[r²SCAN] In2SeS (No. 10): conduction-band effective mass = 0.32 m_0
[rVV10] MgZnPb2Br8 (No. 12): conduction-band effective mass = 0.54 m_0
[r²SCAN] AlGeP (P3m1): conduction-band effective mass = 0.35 m_0
[GGA-PBEsol] BaTiP2O8 (No. 164): conduction-band effective mass = 1.11 m_0
[mBEEF] BaSrO4 (No. 47), 1 + 1 superlattice (remark: doubtful): conduction-band effective mass = 0.77 m_0
[AM05] Zn5SSe3Te (Imm2): conduction-band effective mass = 0.11 m_0
[BEEF-vdW] NaVCl6 (No. 148) (remark: doubtful): conduction-band effective mass = 4.18 m_0
[r²SCAN] LiAg2La3O6 (No. 12): conduction-band effective mass = 0.87 m_0
[r²SCAN] B2CSe (No. 122): conduction-band effective mass = 0.34 m_0
[PBEsol+D3] CsRbSr2As2 (No. 99): conduction-band effective mass = 0.21 m_0
[r2SCAN+rVV10] PtS6F2 (No. 12): conduction-band effective mass = 1.10 m_0
[LDA] In5AlP2As4 (No. 146): conduction-band effective mass = 0.03 m_0
[optB86b-vdW] Li3PO4 (I-42m): conduction-band effective mass = 0.62 m_0
[MGGAC] AuSbSe2 (No. 166): conduction-band effective mass = 0.25 m_0
[r²SCAN] Sr2ScBiO6 (R-3): conduction-band effective mass = 0.63 m_0
[WC] LiZrRhSi (No. 216): conduction-band effective mass = 0.46 m_0
[r²SCAN] MgGa2PbN4 (No. 121): conduction-band effective mass = 0.12 m_0
[LDA] Mg2Ga2S2Se3 (No. 164): conduction-band effective mass = 0.13 m_0
[LDA] Bi3SbTe4I4 (No. 156): conduction-band effective mass = 0.53 m_0
[mBEEF] CdHg2ZnTe4 (No. 25) (remark: doubtful: the gap is so narrow that the bands may be inverted): conduction-band effective mass = 0.02 m_0
[mTASK] Ba2SrZnS4 (No. 65): conduction-band effective mass = 0.41 m_0
[TASK] Rb2KNaAu4Se2S2 (No. 44): conduction-band effective mass = 0.53 m_0
[r²SCAN] Ca4As2ClBr (No. 10) (remark: doubtful): conduction-band effective mass = 0.47 m_0
[GGA-PBEsol] Mg2CdZnS4 (No. 8): conduction-band effective mass = 0.20 m_0
[GGA-PBEsol] HgBe4SSe4 (No. 160): conduction-band effective mass = 0.23 m_0
[r²SCAN] Pb4CdSTe4 (R3m) (remark: doubtful): conduction-band effective mass = 0.16 m_0
[SCAN+rVV10] RbLiGeF6 (No. 149): conduction-band effective mass = 0.67 m_0
[r²SCAN] MgHgS2 (No. 26): conduction-band effective mass = 0.20 m_0
[GGA-PBEsol] CsAuO2 (No. 12) (remark: doubtful: two programs disagree under PBEsol): conduction-band effective mass = 0.94 m_0
[r²SCAN] ZrSiC2 (No. 156) (remark: doubtful): conduction-band effective mass = 0.26 m_0
[HISS+SOC] CaSnSeO6 (P312): conduction-band effective mass = 0.47 m_0
[HLE17] Mg3ZnSn2O8 (R-3m): conduction-band effective mass = 0.31 m_0